DFT results

r²SCAN+rVV10 predicts that the (02-21) surface of L11 PdAg (R-3m) has a work function of 4.75 eV. r2SCAN gives tin (Sn) (Fm-3m) a calculated density of 7.21 g/cc, an atomisation energy per atom of 3.01 eV per atom and a density of states at the Fermi energy of 0.511 per eV per atom. As measured, Sn (I41/amd) has a cohesive energy of 3.12 eV per atom (0 K). As measured, Sn (β (white, body-centred tetragonal), I41/amd) has a density of 7.29 g/cm³. r2SCAN gives Cu3SbTe4 (I-42m) a rigidity modulus of 21 GPa and a Young's modulus (Y) of 56 GPa. HSE06 with spin-orbit coupling where it matters, at 300 K predicts that Ba2CdSe3 (Pnma) has a m*_DOS,h (HSE06) of 0.87 m_e. r2SCAN predicts that MgSeO4 (Cmcm) has a mean atomic volume of 12.1 Å³/atom. QSGW predicts that SbO(PO₄) (C2/c) has a lowest direct quasiparticle bandgap at the QSGW level of 7.45 eV. r2SCAN predicts that TaZn₃ (Pm-3m) has a rigidity modulus of 83 GPa and a Young's modulus (Y) of 210 GPa. G0W0 with the Bethe-Salpeter equation (from r²SCAN) predicts that Na₂SiTeO₆ (R3) (remark: estimated for the indirect exciton, with the direct one at 5.54 eV) has a calculated optical bandgap at the G0W0/BSE level of 5.40 eV. r2SCAN predicts that Na2MnAs2 (Ibam) has a mean atomic volume of 23.9 Å³/atom. r2SCAN predicts that the (0001) surface of Cu8AlSi2 (P-3m1) (slab: large) has an adsorption energy E_ads of H at the r2SCAN level of 0.35 eV, a CH₃ adsorption energy (r2SCAN) of 1.06 eV and a difference in adsorption energy (H minus CH₃) at the r2SCAN level of -0.71 eV. RPBE gives the (11-21) face of TmRuP (P-62m) (remark: on the TmP side of (11−21), next to Ru and Tm) a RPBE activation energy for N₂ dissociation from the gas phase of 1.07 eV, a ΔE‡(N₂* dissociation, RPBE) of 1.49 eV, a DFT-RPBE transition state energy for dissociative chemisorption of N₂ of 1.067 eV and a RPBE energy of N₂ fragments coadsorbed on neighboring sites of 0.68 eV. the study of doping limits (r²SCAN, against HSE06's band edges) gives La2SnO5 (Pnma) a p-type doping limit above the VBM of 1.40 eV and an n-type doping limit below the CBM of 0.78 eV.